At the PBEsol+DMFT level, tetragonal Au2Pt9Cr (P4/mmm) shows a largest lasting moment of a d shell in the paramagnet of 3.292 μB and a largest instantaneous moment of a d shell of 3.578 μB.

According to PBEsol+DMFT, VFeGaC (P63mc) has a largest lasting moment of a d shell in the paramagnet of 0.765 μB, a largest instantaneous moment of a d shell of 1.841 μB and a mass enhancement of the quasiparticles of 1.765.

According to PBEsol+DMFT, trigonal Ti6C (P-31m) has a largest lasting moment of a d shell in the paramagnet of 0.105 μB, a largest instantaneous moment of a d shell of 1.632 μB and a mass enhancement of the quasiparticles of 1.177.

At the PBEsol+DMFT level, orthorhombic Co8Y2SiGe (Immm) shows a largest lasting moment of a d shell in the paramagnet of 0.666 μB, a largest instantaneous moment of a d shell of 1.550 μB and a mass enhancement of the quasiparticles of 2.154.

At the PBEsol+DMFT level, tetragonal SnCo2Fe (P4/mmm) (+1.6% (001) biaxial strain, out-of-plane dimension fixed) shows a largest lasting moment of a d shell in the paramagnet of 2.593 μB and a largest instantaneous moment of a d shell of 2.773 μB.

According to PBEsol+DMFT, Hf5Ru (P4/mmm) has a largest lasting moment of a d shell in the paramagnet of 0.066 μB, a largest instantaneous moment of a d shell of 1.462 μB and a mass enhancement of the quasiparticles of 1.012.

According to PBEsol+DMFT, tetragonal Ni6MnTa (P4/mmm) has a largest lasting moment of a d shell in the paramagnet of 3.631 μB and a largest instantaneous moment of a d shell of 3.768 μB.

According to PBEsol+DMFT, CoOF (P41212) (on the lattice of TiOF) has a largest lasting moment of a d shell in the paramagnet of 3.747 μB and a largest instantaneous moment of a d shell of 3.776 μB.

According to PBEsol+DMFT, orthorhombic TiMnAgS4 (Imma) (+1.5% (001) biaxial strain) has a largest lasting moment of a d shell in the paramagnet of 3.827 μB and a largest instantaneous moment of a d shell of 3.964 μB.

At the PBEsol+DMFT level, tetragonal GaNiPtIr (P4/nmm) shows a largest lasting moment of a d shell in the paramagnet of 0.316 μB, a largest instantaneous moment of a d shell of 1.054 μB and a mass enhancement of the quasiparticles of 1.434.

At the PBEsol+DMFT level, Fe6Co (R-3m) (at 1.5 GPa) shows a largest lasting moment of a d shell in the paramagnet of 1.878 μB and a largest instantaneous moment of a d shell of 2.387 μB.

According to PBEsol+DMFT, monoclinic FeRe (C2/m) has a largest lasting moment of a d shell in the paramagnet of 0.374 μB, a largest instantaneous moment of a d shell of 1.842 μB and a mass enhancement of the quasiparticles of 1.392.

According to PBEsol+DMFT, tetragonal AgCo2 (I4/mmm) has a largest lasting moment of a d shell in the paramagnet of 1.066 μB, a largest instantaneous moment of a d shell of 1.683 μB and a mass enhancement of the quasiparticles of 3.254.

At the PBEsol+DMFT level, tetragonal Au3AgCo3 (I4mm) shows a largest lasting moment of a d shell in the paramagnet of 1.275 μB, a largest instantaneous moment of a d shell of 1.754 μB and a mass enhancement of the quasiparticles of 3.975.

At the PBEsol+DMFT level, tetragonal RuCaC (P4/nmm) shows a largest lasting moment of a d shell in the paramagnet of 0.038 μB, a largest instantaneous moment of a d shell of 1.486 μB and a mass enhancement of the quasiparticles of 1.047.

At the PBEsol+DMFT level, HfPtVS6 (P-31c) shows a largest lasting moment of a d shell in the paramagnet of 1.137 μB, a largest instantaneous moment of a d shell of 1.952 μB and a mass enhancement of the quasiparticles of 2.066.

At the PBEsol+DMFT level, TiZrBi (P4/nmm) shows a largest lasting moment of a d shell in the paramagnet of 0.812 μB, a largest instantaneous moment of a d shell of 1.835 μB and a mass enhancement of the quasiparticles of 1.624.

At the PBEsol+DMFT level, monoclinic MnCa2S3 (C2/m) shows a largest lasting moment of a d shell in the paramagnet of 4.784 μB and a largest instantaneous moment of a d shell of 4.806 μB.

At the PBEsol+DMFT level, Sc2CoRh3Sn2 (Fmmm) shows a largest lasting moment of a d shell in the paramagnet of 0.370 μB, a largest instantaneous moment of a d shell of 1.448 μB and a mass enhancement of the quasiparticles of 1.262.

At the PBEsol+DMFT level, Nb6GaCo (Pm-3) shows a largest lasting moment of a d shell in the paramagnet of 0.370 μB, a largest instantaneous moment of a d shell of 1.740 μB and a mass enhancement of the quasiparticles of 1.238.

According to PBEsol+DMFT, Ta3Zr2Fe2 (C2/m) has a largest lasting moment of a d shell in the paramagnet of 0.153 μB, a largest instantaneous moment of a d shell of 1.720 μB and a mass enhancement of the quasiparticles of 1.103.

According to PBEsol+DMFT, hexagonal In2NiIrMg4 (P-6m2) has a largest lasting moment of a d shell in the paramagnet of 0.056 μB, a largest instantaneous moment of a d shell of 0.913 μB and a mass enhancement of the quasiparticles of 1.065.

At the PBEsol+DMFT level, cubic Cr3Ge (Fm-3m) shows a largest lasting moment of a d shell in the paramagnet of 0.620 μB, a largest instantaneous moment of a d shell of 2.110 μB and a mass enhancement of the quasiparticles of 1.608.

According to PBEsol+DMFT, CoIr2Al4 (C2/m) has a largest lasting moment of a d shell in the paramagnet of 0.388 μB, a largest instantaneous moment of a d shell of 1.389 μB and a mass enhancement of the quasiparticles of 1.321.